First-principles data

Formula & Space group & Functional & Result \\
\hline
SrLu$_2$O(BO$_3$)$_2$ & Pnma & r²SCAN & ε$_{inf}$ 3.04; lowest optical phonon frequency ω$_{opt}$(Γ) 27 1/cm; ω$_{max}$(Γ) with LO–TO splitting 1488 1/cm \\
aluminium thiophosphate (AlPS$_4$) & P$\bar{4}$2c & r²SCAN & ε$_{inf}$ 3.83; lowest optical phonon frequency ω$_{opt}$(Γ) 52 1/cm; ω$_{max}$(Γ) with LO–TO splitting 599 1/cm; average frequency ω$_{avg}$ of the polar lattice vibrations 310 1/cm \\
Ba$_3$Lu$_4$(PO$_4$)$_6$ & P2$_1$ & r²SCAN & ε$_{inf}$ 2.84; lowest optical phonon frequency ω$_{opt}$(Γ) 40 1/cm; ω$_{max}$(Γ) with LO–TO splitting 1181 1/cm \\
ordered In$_{0.5}$Ga$_{0.5}$S & Cm & r²SCAN & ε$_{inf}$ 6.69 \\
Na$_3$TlCl$_4$ & Pm$\bar{3}$m & r²SCAN & ε$_{inf}$ 3.03; min. optical phonon freq. 10 1/cm; ω$_{max}$(Γ) with LO–TO splitting 229 1/cm; frequency of Na vibrating in phase with its periodic images 103 1/cm \\
PbSb2O6-type calcium metaantimonate & P$\bar{3}$1m & r²SCAN & ε$_{inf}$ 3.37 \\
NaSbTe$_2$ & Fd$\bar{3}$m & r²SCAN & ε$_{inf}$ 13.89; lowest optical phonon frequency ω$_{opt}$(Γ) 39 1/cm; ω$_{max}$(Γ) with LO–TO splitting 165 1/cm; average frequency ω$_{avg}$ of the polar lattice vibrations 42 1/cm \\
CsLuO$_2$ & R32 & r²SCAN & ε$_{inf}$ 3.16; lowest optical phonon frequency ω$_{opt}$(Γ) -37 1/cm; ω$_{max}$(Γ) with LO–TO splitting 746 1/cm \\